{"formula": "MnCuAs", "sg": "Pnma", "xc": "r2SCAN", "magnetic moment [μB/atom]": 0.0}
{"formula": "HgFePuO6", "sg": "P-31c", "xc": "r2SCAN+U", "electron effective mass [mₑ]": 2.00}
{"formula": "KNaRe2O8", "sg": "C2/m", "xc": "r2SCAN shifted to the HSE06 gap", "refractive index at 589 nm for light polarized nearly perpendicular to the ab plane": 1.84, "refractive index n_b at 589 nm": 1.85, "index of refraction at 589 nm along a principal axis tilted 9° from a": 1.88}
{"formula": "KLiSO4", "sg": "Pna2_1", "xc": "HSE06", "theoretical direct band gap [eV]": 7.35, "theoretical band-gap energy (incl. SOC) [eV]": 7.35}
{"formula": "C26H24CuF2N4O8", "sg": "P-1", "xc": "r2SCAN+rVV10", "magnetic moment [μB/atom]": 0.0}
{"formula": "FeSb3(PO4)6", "sg": "R3", "xc": "r2SCAN+U", "single-crystal elastic constant C15 [GPa]": -1.2}
{"formula": "SrCa2SnO", "sg": "P4/mmm", "xc": "r2SCAN", "formation energy per atom [eV per atom]": -1.7}
{"formula": "Sn2PoS6", "sg": "P-31m", "xc": "r2SCAN+rVV10 shifted to the HSE06 gap", "RI at 589 nm (polarization ⊥ c)": 3.60, "c-axis refractive index at 589 nm": 3.14}